{"compound": "Rb3Au4", "space_group": "Cmcm", "method": "r2SCAN, from the optical spectrum", "plasma energy of the free electrons [eV]": 3.16}
{"compound": "Cr3Si-type Ti3Hg", "system": "(321)-oriented surface", "method": "r²SCAN", "work function [eV]": 3.68}
{"compound": "La2CuSb4", "space_group": "P-4m2", "method": "r2SCAN+rVV10", "volume [Å³/atom]": 27.6}
{"compound": "SrLa2O4", "space_group": "Fd-3m", "method": "HSE", "computed band gap [eV]": 5.16}
{"compound": "ZrRhCu2", "space_group": "Pmmn", "method": "r2SCAN+rVV10", "formation energy [eV/atom]": -0.43}
{"compound": "Ca2BiF", "space_group": "P21/c", "method": "HSE", "computed band gap [eV]": 1.56}
{"compound": "MgGa2SiN4", "space_group": "I-42m", "method": "Boltzmann equation in r2SCAN", "share of the lattice thermal conductivity that is tunnelling between modes at 300 K by the Boltzmann equation in r2SCAN [%]": 0.16, "ratio of the best direction's lattice thermal conductivity to the worst's at 300 K by the Boltzmann equation in r2SCAN": 1.10, "lattice thermal conductivity in its worst direction at 300 K by the Boltzmann equation in r2SCAN [W/(m K)]": 80.95, "mean width of the phonons, as a share of their frequency, at 300 K by the Boltzmann equation in r2SCAN [%]": 0.37, "mean lattice thermal conductivity at 300 K by the Boltzmann equation in r2SCAN [W/(m K)]": 86.28, "mean lattice thermal conductivity in r2SCAN at 300 K in grains of 20 nm [W/(m K)]": 11.36}
{"compound": "Li5YS4", "space_group": "P2/m", "method": "HSE", "computed least direct gap [eV]": 3.48}
{"compound": "SrSc2O4", "space_group": "Cmcm", "system": "temperature: 300", "method": "HSE", "lattice thermal conductivity along c at 300 K by the Boltzmann equation in HSE06 [W/(m K)]": 7.50}
{"compound": "ZrTaOs", "space_group": "Imma", "method": "r²SCAN", "shear modulus [GPa]": 85, "Young's modulus [GPa]": 225}
{"compound": "Cd2SiS4", "space_group": "I-42m", "method": "HSE", "formation energy [eV/atom]": -0.77}
{"compound": "NaGaTe2", "space_group": "I4/mcm", "method": "AMSET without the carriers' screening of phonons (r2SCAN's bands fitted to HSE06's, with spin-orbit coupling)", "share of polar phonons in the pure crystal's scattering of holes at 600 K [%]": 98, "ratio of the best axis's peak power factor with holes at 600 K by AMSET to the worst axis's at that doping": 1.3, "peak power factor with holes at 600 K by AMSET along the best axis [μW/(cm K²)]": 10.2, "conductivity with 10¹⁹ holes per cm³ at 600 K by AMSET [S/cm]": 18, "mobility with 10¹⁹ holes per cm³ at 600 K by AMSET [cm²/(V s)]": 11}